Computed values

We ran PBEsol on HSE06 geometries on N on O's site next to Y on Ge's site in alpha-quartz GeO2 (P3121) (charge 0, spin 1, about C1 symmetry) (remark: such values missed their lab check; not corrected for spin contamination; values under 150 MHz may be the supercell's) and found that its DSS is 45029 MHz and its unsigned ZFS E value (electron spin dipolar term only) is 100 MHz.

When a complex of a Mg-for-Zr substitution and a C-for-O substitution in monoclinic ZrO₂ (charge 0, spin 1, on the O site with 3 Zr at a mean 2.09 Å, about C1 symmetry) is calculated with HSE06 (remark: such values missed their lab check; not corrected for spin contamination; values under 150 MHz may be the supercell's), the DSS is 15988 MHz and the unsigned ZFS E value (electron spin dipolar term only) is 128 MHz.